Computed values

formula	space group	case	method	calculated bandgap energy [eV]	experiment
Ni$_{4}$S	-	(001) surface slab, about 10 Å thick, with palladium in place of the outermost nickel	DFT-PBEsol	0.0	-
Ni$_{6}$GaAl$_{5}$	Cmmm, no. 65	(0 1 0) surface plane, thickness t = 18.3 Å	DFT-HSE06	0.0	-
Be$_{2}$Cd$_{2}$Sn$_{3}$PbAs$_{8}$	C2, no. 5	-	DFT-HSE06	0.3	-
Rb$_{2}$MgZn$_{2}$Se$_{4}$	C2/m, no. 12	(0 1 0) surface plane, thickness t = 8.0 Å	WC	1.3	-
Cs$_{2}$CuMnCl$_{6}$	I4/mmm, no. 139	(1 0 0) surface plane, thickness t = 3.6 Å	DFT-HSE06	2.4	-
Mg$_{2}$ZnS$_{2}$Se	Cmc2$_{1}$, no. 36	-	HISS	4.3	-
Ru$_{4}$Ni$_{3}$	C2/m, no. 12	-	DFT-r2SCAN	0.0	-
RuPdGa2	Fm-3m	-	DFT-PBEsol	0.0	-
InSn	Pmmn, no. 59	-	HISS	0.0	InSn (phase not stated): band gap 0 eV (a metal, no gap)
YLuO$_{3}$	R$\bar{3}$, no. 148	(10$\bar{1}$1) surface plane, thickness t = 9.3 Å	DFT-HSE06	4.1	-
CaZn$_{2}$Al$_{2}$	I4/mmm, no. 139	-	DFT (LDA)	0.0	-
V$_{2}$In	I4/mmm, no. 139	(1 0 0) surface plane, thickness t = 6.3 Å	DFT-HSE06	0.0	-